Simulation summary

We ran GGA-PBEsol on wurtzite ZnO containing 50 at.% beryllium relative to total cations (relaxed lattice parameters and positions (zero stress), one Zn24Be24O48 SQS, no configurational averaging) (remark: not checked against measurements) and found that its static dielectric constant perpendicular to c at fixed strain is 9.18 and its static dielectric constant parallel to c at constant strain, ε_∥^S is 9.78.